Simulation summary

DFT-PBE gives the (100) Hg2ZnSeTe2 surface [I-4m2] (4.5 Å slab) a surface energy of 0.11 J/m2.

DFT-PBE gives Li3Sc [Pm-3m] a volume of 21.7 Å³/atom.

DFT-PBEsol gives the (100) surface of epsilon-Ag3Sn [Pmmn] (4.8 Å film) a work function of 4.42 eV.

DFT-PBEsol gives AgBiO2 [Pmc2_1] a mean electron effective mass of 0.41 m_e.

DFT-HSE06 gives a (100)-oriented film of HfSi (hafnium monosilicide) (thickness ~14 Å, Zr replacing the outermost Hf atoms) (remark: doubtful: this k-mesh is coarse for a metal) a work function of 2.52 eV.

r2SCAN+D3(BJ) predicts that a 2D slab of Sb2SeTe2 [R3m] (2-layer slab) (remark: doubtful) has an ionization energy of 4.48 eV.

WC gives SiSeS [I2_12_12_1] an energy of mixing from SiS2 and SiSe2 in the I-42d structure of 6.034 meV/atom.

vdW-DF gives the (0001) MnZn3 surface [P6_3/mmc] (8.7 Å slab) a net magnetic moment of 0.90 μB/atom.

MACE-MPA-0 (machine-learned potential) predicts that a neutral S vacancy defect (site 2 of 2) in Mg2SSe [R3m] (relative to the pure elements, supercell of 32 atoms) has a formation energy of 4.76 eV.

revTPSS predicts that CdHgZn2Se4 [Pm] (remark: doubtful: it includes the strain energy of another functional's geometry) has a formation energy of -0.46 eV/atom.

DFT-PBE gives neutral interstitial O in CdZnO2 [R3m] (relative to the pure elements, supercell of 28 atoms) (remark: doubtful: it includes the strain energy of another functional's geometry) a formation energy of 1.47 eV.

DFT-PBEsol predicts that a Cd dopant on an As site in a sheet of AsI3 (arsenic triiodide) (1 of 8 replaced) has a substitution energy of -0.03 eV.

DFT-PBE predicts that a neutral Li vacancy defect in LiNbSO [Pmm2] (supercell size: 32 atoms) has a density of states within about 0.4 eV of the Fermi level of 0.359 states/eV per atom.

PET-OMAD-S (machine-learned potential) predicts that Mg2Zn3CdSSe5 [P3m1] has a bulk modulus of 54 GPa.

WC gives a neutral O vacancy defect (site 2 of 4) in LiNiP2O7 [C2] (supercell size: 33 atoms) a density of states within about 0.4 eV of the Fermi level of 0.309 states/eV per atom, a spin polarisation near the Fermi level of -63.92 %, a net spin moment of the cell of 4.985 μB and a largest spin moment on one atom of 1.675 μB.

DFT-PBEsol gives the (11-20) Na2MnN2 surface [P-3m1] (4.5 Å slab) a density of states within about 0.2 eV of the Fermi level of 0.430 states/eV per atom, a spin polarisation near the Fermi level of -60.63 % and a largest spin moment on one atom of 2.748 μB.

DFT-PBEsol predicts that HfBiZn [P4/mmm] has a density of states within about 0.2 eV of the Fermi level of 0.652 states/eV per atom.

DFT-PBE gives the (110) CuSn4 surface [Ccce] (5.6 Å slab) a density of states within about 0.2 eV of the Fermi level of 0.410 states/eV per atom.

DFT-PBE gives AlIn3O6 [R3] a lattice constant a of 5.392 Å, a lattice constant c of 14.26 Å, a density of 6.485 g/cm³, a mean distance to the nearest neighbour of 2.017 Å and a mean distance from In to its 6 nearest neighbours of 2.219 Å.

DFT-PBE gives the (11-20) ZrMoN2 surface [P-6m2] (7.5 Å slab) a density of states within about 0.2 eV of the Fermi level of 0.729 states/eV per atom.

PET-MAD-S 1.6 (machine-learned potential) gives HgB2CSi [Pmn2_1] a volume of 13.7 Å³/atom.

DFT-r2SCAN predicts that a neutral W vacancy defect in TaWSi4 [C2/m] (supercell size: 36 atoms) has a density of states within about 0.4 eV of the Fermi level of 0.274 states/eV per atom.

DFT-PBE predicts that the (100) surface of InGa2Al3Sb6 [C2] (20.0 Å film) has a mean distance to the nearest neighbour of 2.699 Å, a distance between the film's outermost nuclei of 18.63 Å and a shortest distance between two atoms of 2.665 Å.

PET-OMat-S (machine-learned potential) gives a neutral S vacancy defect (site 2 of 3) in TaMo3S6Te2 [P-6m2] (relative to the pure elements, supercell of 36 atoms) (remark: doubtful: it includes the strain energy of another functional's geometry) a formation energy of 3.00 eV.